Zr3NbO8 (Pmmm, orthorhombic) by SevenNet-l3i5 (machine-learned potential) => formation energy from the elements -3.00 eV per atom
Sc2In (P6_3/mmc, hexagonal), biaxially strained by -3.6% in the (10-10) plane by SCAN => computed band-gap energy 0.00 eV
HfC (hafnium monocarbide) (P6_3/mmc, hexagonal), at the lattice parameters of HfN by rev-vdW-DF2 => density of states N(E) averaged over approximately EF ± 0.2 eV 0.230 states/eV per atom
LaZn (Pm-3m, cubic) by PET-OMat-S (machine-learned potential) => Voigt–Reuss–Hill shear modulus 17.70 GPa, Young's modulus (Voigt–Reuss–Hill average) 46.80 GPa, stiffness matrix element C11 52.81 GPa, stiffness matrix element C12 39.16 GPa, stiffness matrix element C44 32.80 GPa, ν_VRH 0.322